Computed values

- amorphous SiO2 with 1.4 free OH per nm², etch step (*O)2SiF2 + HF(g) → (*O)SiF3 + *OH (HF breaking the Si-O back bond, with a neighbouring group of the surface as the proton's relay; once the site has reacted with 1 HF), at the Si that starts bonded to F at 1.58, F at 1.58, O at 1.59 and O at 1.60 Å, whose 1.60 Å bond breaks, 1.45 nm² cell: HSE06-D3(BJ)//r2SCAN+rVV10 (remark: r2SCAN+rVV10 missed its lab check on barriers; one patch of a glass that a learned potential made; one site of one small amorphous model; other bonds change too; the surface is metastable, as it has a lower form) barrier height ΔE‡ above the adsorbed pre-reaction complex 1.42 eV, TS energy relative to isolated reactants 1.03 eV, overall barrier height (largest energy of any state relative to any preceding state) 1.42 eV
- Al interstitial in a-ZrO₂, in charge state +3, E_F = (E_VBM + E_CBM)/2, averaged over the most favourable site per cell: r2SCAN (remark: not checked against measurements; a learned potential made the glass) solution energy referenced to bulk Al -4.38 eV, formation energy with μ_Al set to the energy of an isolated Al atom -7.97 eV
- reactant complex of the gas-phase reaction HfI4 + cyclo[NHSiH2NHSiH2] → Hf(cyclo[NSiH2NHSiH2])I3 + HI, singlet; second reactant: a molecular model of a silazane ring of two Si; surface modeled: silicon nitride: r2SCAN-D4//ωB97X-D3(BJ) (remark: not checked against measurements; a structure keeps a stray imaginary mode) ΔH(298 K) relative to separated reactants -72.4 kJ/mol
- polar orthorhombic (Pca21) ZrO2 with Gd on 6.25% of the cation sites, Ti on 3.12% of the cation sites and compensating vacancies on 1.56% of the O sites, stress-free, one quasi-random Zr29Gd2TiO63 cell, uniform polarization reversal with the polar and spacer layers swapping roles: r2SCAN (remark: the same calculation in r2SCAN+rVV10 missed its lab check; real films switch at far lower fields) intrinsic E_c from the steepest slope of the path (forward) 6.5 MV/cm, E_c,int from the path's maximum slope, backward direction 5.3 MV/cm
- interstitial H atom in the vicinity of the a-HfO₂/a-Al₂O₃ interface, host a-Al₂O₃, depth from interface 2: 0.3 Å, bonded neighbors: 1 O at q = +1, 2 Hf at q = -1: HSE06 (remark: one site in one model; this method missed its lab check) isotropic H-1 hyperfine coupling constant of the atom with the largest spin density, charge state 0 864.8 MHz
- ligand dissociation step Ru[C(CH2)3](CO)(ad) → Ru(CO)(ad) + C(CH2)3(ad) at the (0001) face of Ru, tmm: trimethylenemethane: rev-vdW-DF2 (remark: close to its periodic image, so may depend on the cell's size) transition-state Ru–C bond length for the bond being broken 3.08 Å, ν_imag of the transition state (magnitude, slab frozen) 68 1/cm, transition-state net Bader charge of the adsorbate -0.92 e, ZPE correction to the forward barrier 0.04 eV
- one In atom on unsupported perfect graphene, at its adsorption site: r2SCAN+rVV10 (remark: the spin state depends on the k-mesh) m_Hirshfeld(In) 0.00 Bohr magnetons, total magnetic moment 0 Bohr magnetons
- BaPt₄Ge₁₂ (space group Im3̄, cubic), structure optimized with r2SCAN: r2SCAN+SOC + Boltzmann transport with a constant mean free path (remark: the same calculation in r2SCAN missed its lab check) apparent carrier concentration from the magnitude of the mean Hall coefficient at 295 K 1.48 ×10²² cm⁻³, 295 K Hall mobility per nm of MFP 1.94 cm² V⁻¹ s⁻¹
- amorphous phase of In-Ga-Zn-O with 3:2:1 cation stoichiometry, In atom (neighbours O at 2.13, 2.19, 2.20 and 2.30 Å; H at 1.77 Å; nearest metal Ga at 2.92 Å; 1.77 Å from the defect) at an O vacancy holding one H (charge -1; as H on metal; the missing O was bonded to 2 In and 1 Zn; nearest metals In at 2.0 Å, Zn at 2.3 Å, In at 2.5 Å, Ga at 2.8 Å and Ga at 3.4 Å): r2SCAN (remark: not checked against measurements; a learned potential made the glass; it may ionize in a larger cell; metals trap two of the electrons, and in HSE06 such forms are almost never as stable as charge +1; without the cell's charged background, about 0.2 eV higher per unit of positive charge; with the core hole its sign may differ) initial-state contribution to the In 1s binding energy shift from the average over In atoms in the defect-free film 0.81 eV, In 1s binding energy shift without final-state effects, relative to the same atom in the absence of the defect 0.31 eV
- BaPtIn₂ (space group Cmcm, orthorhombic), r2SCAN-relaxed structure, a < c < b: r2SCAN+SOC + Boltzmann transport with a constant mean free path (remark: the same calculation in r2SCAN missed its lab check; the mean Hall coefficient's sign depends on the scattering that is assumed) weak-field ordinary Hall coefficient at 295 K with the magnetic field along the a axis -5.49 ×10⁻¹⁰ m³/C, ordinary low-field Hall coefficient R_H for B ∥ b at 295 K (negative for electrons) 3.61 ×10⁻¹⁰ m³/C, low-field ordinary Hall coeff. (295 K, B ∥ c, n-type negative) 0.776 ×10⁻¹⁰ m³/C, ordinary Hall coefficient R_0 in the weak-field limit at 295 K, averaged over directions (negative for electron-like carriers) -0.367 ×10⁻¹⁰ m³/C
- the gas-phase reaction S(OMe)2 → S(OMe) + OMe: a collision-limit estimate on ωB97M(2)//PBE0-D3(BJ) (remark: not checked against measurements) log10 k_∞ (s⁻¹), upper bound, 200 °C -10.7, log10 k_∞ (s⁻¹), upper bound, 300 °C -5.5, log10 k_∞ (s⁻¹), upper bound, 400 °C -1.9
- theta-tantalum(III) nitride (space group P6̄m2, hexagonal), V_N-mediated O_N diffusion, path: the lowest for long-range travel within one plane: PBEsol (remark: a rival form or path lies close; not checked against measurements) ΔV_m (> 0 if the migration barrier rises under compression) 2.4 Å3, biaxial strain sensitivity of the activation energy for migration, (001) plane, tension positive -101 meV/%, (∂E_m/∂ε)_min over orientations, uniaxial stress along [100], tension positive -78 meV/%, maximum strain derivative of the migration barrier over orientations, uniaxial stress along [100] (tensile strain positive) 48 meV/%
- adsorbate-free β-Si₃N₄(0001) surface, band of the antisymmetric C-H stretch of CH3 bonded to C (6 modes per cell) at the reacting site after the step Hf(NEtMe)4 → Hf(NEtMe)3* + NEtMe*, lateral cell size 1.5 nm²: PBEsol (remark: such values missed their lab check in r2SCAN+rVV10; the product may have lower forms) intensity-weighted band centre (harmonic) 3020 1/cm
- GaN(0001), with three Cl for every four top Ga atoms, one impact of a neutral 25 eV Ne atom, incident along the normal, on a line that passes 1.42 Å from Cl 1.8 Å above the top and 0.16 Å from Ga 0.1 Å below the top, slab at 0 K: r2SCAN molecular dynamics (remark: one trajectory, not a mean) final E_k(remaining atoms) at t = 285 fs 6.61 eV, end-of-run PE gain (after 285 fs) 6.79 eV, energy lost to the surrounding solid (modeled as damping) by the end of the simulation at 285 fs 2.68 eV
- wurtzite-type GaN with lanthanum substituted on 8.33% of the cation sites, (0001) film, -2% biaxial strain, one Ga₄₄La₄N₄₈ SQS: r2SCAN (remark: the same calculation in r2SCAN+rVV10 missed its lab check) in-plane optical dielectric constant (perpendicular to c) 5.68, ε_zz^∞ (z ∥ c) 5.98
- gas-phase reaction Al(iPr)Cl2 → AlHCl2 + propene: transition-state theory on PBE0-D3(BJ) (remark: not checked against measurements) log10 k∞ (s⁻¹) at 200 °C -3.2, log10 k∞ (s⁻¹) at 300 °C -0.4, log10 k∞ (s⁻¹) at 400 °C 1.6
- non-crystalline HfO₂ with 6.7 surface OH groups per square nanometer, reaction O-H* + HfI4 → O-HfI3* + HI at a full inhibitor layer of butanethiol (bound by BuSH + OH* → C4H9S* + H2O; 3.3 per nm²), cell footprint 1.19 nm², gas pressure set to 10 Pa: transition-state theory on optB88-vdW//r2SCAN+rVV10 (remark: not checked against measurements; one patch of a glass that a learned potential made; with estimated vibrations) log10(k/s⁻¹) from the adsorbed state at 250 °C -0.1
- amorphous InGaZnO₄ generated with a cooling rate of 270 K/ps, O atom (bonded to 2 Ga and 1 Zn; 3.30 Å from the defect) at an O vacancy (charge +2; the missing O was bonded to 1 Ga and 2 Zn; nearest metals Ga at 2.0 Å, Ga at 3.0 Å, Zn at 3.0 Å, Zn at 3.0 Å and Ga at 3.1 Å): r2SCAN (remark: such values missed their lab check; a learned potential made the glass; includes a lasting rearrangement of the glass) ¹⁷O quadrupolar coupling constant C_Q 3.97 MHz, electric field gradient asymmetry parameter 0.79
- amorphous phase of In-Ga-Zn-O with 2:1:3 cation stoichiometry, O atom (bonded to 1 In, 1 Ga and 2 Zn at 1.87 to 2.18 Å), melt-quench model no. 1, without defects: LAK on r2SCAN geometries (remark: such values missed their lab check; a learned potential made the glass) ¹⁷O quadrupolar coupling constant C_Q 2.00 MHz
- reaction SiCl* → Cl* + Si* on Si-terminated tetragonal MoSi2(112) precovered with 4.8 Si per nm², simulation cell of 1.24 nm² in the surface plane: rev-vdW-DF2 (remark: this method missed its lab check on clean surfaces' barriers; an adsorbed state may be short-lived; the barrier may be far too high, as the path may not begin at the reactant's lowest pose; the surface itself rearranges; a lower path, on which other bonds change too, may exist) reverse activation barrier from the separately adsorbed products 1.13 eV
- amorphous In-Ga-O with In:Ga = 3:1, O atom (bonded to 1 In and 2 Ga; 3.07 Å from the defect) at interstitial H (charge -1; as a hydroxyl; nearest metals In at 2.6 Å, Ga at 2.6 Å, In at 2.8 Å, In at 2.8 Å and In at 3.1 Å): r2SCAN (remark: not checked against measurements; a learned potential made the glass; it may ionize in a larger cell; metals trap two of the electrons, and in HSE06 such forms are almost never as stable as charge +1; includes a lasting rearrangement of the glass; without the cell's charged background, about 0.2 eV higher per unit of positive charge; with the core hole its sign may differ) initial-state contribution to the O 1s binding energy shift from the average over O atoms in the defect-free film -0.19 eV, O 1s binding energy shift without final-state effects, relative to the same atom in the absence of the defect -0.01 eV
- gas-phase dissociation In(allyl)Me2 → InMe2 + allyl: CCSD(T)//ωB97X-D3(BJ) (remark: not checked against measurements) BDE at 0 K 2.14 eV
- chlorine-passivated silicon (001) 2×1 surface with one buried C atom just under the reaction site, reaction GeH4(g) + Cl* → H* + GeH3Cl(g) (exchange with a surface group; the two bonds swap partners) at a surface Si atom, 2.36 nm² slab cell: transition-state theory on ωB97M-V//r2SCAN+rVV10 with a CCSD(T) cluster correction (remark: not checked against measurements) log10 of the reaction rate per free site in s⁻¹ from the gas at 1 Torr and 400 °C -9.5, log10 of the reaction rate per free site in s⁻¹ from the gas at 1 Torr and 600 °C -6.6, log10 of the reaction rate per free site in s⁻¹ from the gas at 1 Torr and 800 °C -4.8, log10 of the reaction rate per free site in s⁻¹ from the gas at 1 Torr and 1000 °C -3.5
- isolated neutral N–Mg atom pair, head-on impact, CM-frame energies, lowest electronic state obtained: scalar-relativistic LDA (remark: not checked against measurements) distance of closest approach at 1000 eV 0.2877 Å, distance of closest approach at 3000 eV 0.1599 Å